Calculated properties

compound; space group; case; theory; calculated Eg (direct) [eV]; measured
Rb₂ZnGeSe₄; I4̄2m, tetragonal; -3% biaxial strain in the (100) plane; DFT (LDA); 1.863; -
Ba₂SrPbSe₄; P2/m, monoclinic; +1.5% biaxial strain in the (001) plane; evGW0@r²SCAN; 3.206; -
SiAsH; R3m, rhombohedral; on the lattice of SiPH; HSE06+D3(BJ); 3.731; -
Ca2Si; Fm-3m; +4.5% uniaxial strain along [001]; DFT-HSE06; 0.937; unstrained Ca2Si (Pnma): band gap = 0.9 eV (298 K, from conductivity slope or optical absorption edge, not stated which)